DFT results

compound & case & method & remark & distance from the projectile to the nearest atom at 0.8 fs [Å] & distance from the projectile to the nearest atom at 5 fs [Å] & distance from the projectile to the nearest atom at 9.2 fs [Å] & distance from the projectile to the nearest atom at 13.4 fs [Å] & distance from the projectile to the nearest atom at 17.6 fs [Å] & distance from the projectile to the nearest atom at 21.8 fs [Å] \\
\hline
Si(100)-(2×1), with one Br on each dimer atom & one impact of a neutral 50 eV Ar atom, incident at 55° from the normal, on a line that passes 1.80 Å from Br 2.1 Å above the top and 1.84 Å from Br 2.1 Å above the top, slab at 0 K, depths below the host's highest atom, negative above it & r²SCAN molecular dynamics & one trajectory, not a mean & 3.91 & 3.68 & 3.55 & 3.54 & 3.20 & 2.71 \\